{"compound": "O vacancy filled by one H in amorphous In-Ga-Sn oxide, In:Ga:Sn atomic ratio 4:1:1", "method": "r2SCAN", "remark": "a learned potential made the glass; not checked against measurements", "σ over sites of the H insertion energy per atom, from H2 gas into the vacancy, empty charge state 0, filled charge state +1, EF = CBM [eV]": 0.33, "σ over sites of the H insertion energy per atom, from H2 gas into the vacancy, empty charge state +2, filled charge state +1, EF = CBM [eV]": 0.42}
{"compound": "C on O's site with added H near the interface of amorphous HfO2 on amorphous InGaZnO4", "system": "1.0 Å into the amorphous InGaZnO4 from interface 2", "method": "r2SCAN", "remark": "one site in one model; includes a wider rearrangement of the stack; the passivant doesn't stay bonded at the defect; an unsure charge correction; not checked against measurements", "Eb (positive if bound) vs. interstitial H 5.8 Å into amorphous InGaZnO4, EF at the valence band maximum of amorphous InGaZnO4 [eV]": -0.81, "E_bind (> 0 if bound) relative to interstitial H 5.8 Å into amorphous InGaZnO4, EF at mid-gap (a-InGaZnO4) [eV]": -0.81, "binding energy relative to interstitial H 5.8 Å into amorphous InGaZnO4, bound positive, Fermi level at the amorphous InGaZnO4 conduction band edge [eV]": -0.47}
{"compound": "Al4Sb3As", "space_group": "P-43m, No. 215", "system": "substitutional rhodium impurity at the aluminum site (Rh_{Al}), ordered phase of the alloy", "method": "r2SCAN+rVV10 with HSE06 band edges", "remark": "a lower state may be missing", "ZPL energy for electron capture by the +1 charge state [eV]": 0.93, "dFC (electron capture, initial charge state +1) [eV]": 0.11, "average phonon energy ⟨ħω⟩ for electron trapping at a defect of charge +1 [meV]": 27, "lower bound on the HR factor for electron capture at charge +1": 4.0, "classical nonradiative multiphonon (NMP) barrier for electron capture in charge state +1 [eV]": 1.58, "free-to-bound emission linewidth at 300 K (electron capture in charge state +1) [eV]": 0.18}
{"compound": "wurtzite CdSe (P63mc) with Br on 6.25% of the Se sites (1.1×10²¹ cm⁻³)", "system": "periodic array of neutral dopants, at the undoped r2SCAN+rVV10 lattice, no spin-orbit coupling", "method": "HSE06 on r2SCAN geometries", "remark": "not checked against measurements", "Fermi energy measured from the bottom of the conduction band for rigid filling of the undoped host bands with as many electrons [eV]": 1.535, "Fermi-level DOS of the undoped crystal in the rigid-band approximation (RBA) at the same electron density n [per eV per cm³]": 2e+21}